Calculated properties

rhombohedral MgScAlHfO6 (R3, no. 146)
functional: r2SCAN+rVV10
energy of formation: -3.58 eV per atom

monoclinic Bi2InS4Cl (C2/m, no. 12)
functional: vdW-DF3-opt1
theoretical smallest direct gap: 1.543 eV

tetragonal Cr3Pt4 (I4/mmm, no. 139)
functional: DFT (r2SCAN)
density of states within about 0.2 eV of the Fermi level: 1.038 states/eV per atom

orthorhombic FeCuSn (Cmcm, no. 63)
functional: hybrid DFT (HSE06)
energy of formation: 0.08 eV per atom